Computed values

We ran HSE06 on Au3InBi2 (space group I4/mmm) and found that its theoretical bandgap energy is 0.0 eV.

We ran vdW-DF3-opt1 on tetragonal Sr2Pt6BC (space group P4mm) (2 + 2 superlattice) and found that its theoretical bandgap energy is 0.0 eV.

We ran HSE06 on cubic LiLuPdSi (space group F-43m) and found that its theoretical bandgap energy is 0.7 eV.

We ran r2SCAN on orthorhombic MgCuAgSnTe4 (space group P222) (1 + 1 superlattice) and found that its theoretical bandgap energy is 0.0 eV.

We ran PBEsol on monoclinic Pb2Sn4S4TeSe (space group Cm) (2 + 2 superlattice) and found that its theoretical bandgap energy is 0.5 eV.

We ran HSE06 on orthorhombic TbYCuInC (space group Pmmm) (3 + 3 superlattice) and found that its theoretical bandgap energy is 0.0 eV.

We ran PBEsol on orthorhombic Ni4Si (space group Cmmm) and found that its theoretical bandgap energy is 0.0 eV.

When trigonal SrCaAu2Bi2 (space group P3m1) (1 + 1 superlattice) is calculated with HSE06, the theoretical bandgap energy is 0.0 eV.